DFT results

We ran r2SCAN on r2SCAN+rVV10 geometries on a surface O atom (bonded to 3 Hf, and to Co of the adsorbate; 1.2 Å below the adsorbate-free surface's top heavy atom) beside the adsorbed product of the step Co(CO)3(NO) → Co(CO)2(NO)* + CO on hydroxylated monoclinic HfO2(-111), with 2.3 terminal OH and 2.3 bridging OH per nm² (coverage 0.76 per nm²) (remark: the product may have lower forms) and found that its ground-state QTAIM charge of O is -1.30 e.